r2SCAN predicts that the nearest metal to an H on metal at an O vacancy holding two H (charge +2) in amorphous In-Ga oxide (In:Ga = 3:1) (remark: such values missed their lab check; a learned potential made the glass; some sites include a lasting rearrangement of the glass) has an absolute ⁷¹Ga C_Q (mean of 5 sites where that metal is Ga) of 16.5 MHz, a lowest gallium-71 quadrupolar coupling magnitude C_Q across 5 sites where the atom is gallium of 11.6 MHz, a greatest absolute value of e²qQ/h (C_Q) for ⁷¹Ga among 5 such sites occupied by gallium of 19.6 MHz and a 1σ width of the distribution of ⁷¹Ga quadrupolar coupling magnitudes C_Q over 5 sites where that atom is gallium of 3.1 MHz.
HSE06 on r2SCAN geometries predicts that the nearest metal to an H on metal at an O vacancy holding one H (charge +1) in non-crystalline Ga-Zn oxide of metal composition Ga:Zn = 5:1 (remark: such values missed their lab check; a learned potential made the glass; some sites include a lasting rearrangement of the glass) has an absolute ⁷¹Ga C_Q (mean of 24 sites where that metal is Ga) of 21.7 MHz, a lowest gallium-71 quadrupolar coupling magnitude C_Q across 24 sites where the atom is gallium of 8.8 MHz, a greatest absolute value of e²qQ/h (C_Q) for ⁷¹Ga among 24 such sites occupied by gallium of 32.6 MHz and a 1σ width of the distribution of ⁷¹Ga quadrupolar coupling magnitudes C_Q over 24 sites where that atom is gallium of 6.3 MHz.
r2SCAN predicts that the nearest metal to an H on metal at an O vacancy holding one H (charge -1; with two electrons trapped on metals) in amorphous InGaZnO4 generated with a cooling rate of 270 K/ps (remark: such values missed their lab check; a learned potential made the glass; most sites may ionize in a larger cell; some sites aren't minima in HSE06; some sites include a lasting rearrangement of the glass; most sites are probably less stable than at charge +1) has an absolute ⁷¹Ga C_Q (mean of 14 sites where that metal is Ga) of 21.7 MHz, a lowest gallium-71 quadrupolar coupling magnitude C_Q across 14 sites where the atom is gallium of 7.7 MHz, a greatest absolute value of e²qQ/h (C_Q) for ⁷¹Ga among 14 such sites occupied by gallium of 39.0 MHz, a 1σ width of the distribution of ⁷¹Ga quadrupolar coupling magnitudes C_Q over 14 sites where that atom is gallium of 7.6 MHz and a ⁷¹Ga mean absolute C_Q over 4 sites bonded to 4 O and 1 H of 18.2 MHz.